First-principles data

Ba2PdCuP2 (P-6m2); r2SCAN (remark: doubtful); electronic density of states near the Fermi level (within about 0.4 eV): 0.287 states/eV per atom
ScFe4Al8 (I4/mmm), neutral Al vacancy (14-fold site), 26-atom cell; r2SCAN; average displacement of first-nearest-neighbor atoms away from the defect site: -0.013 Å; maximum change in position of a host atom: 0.169 Å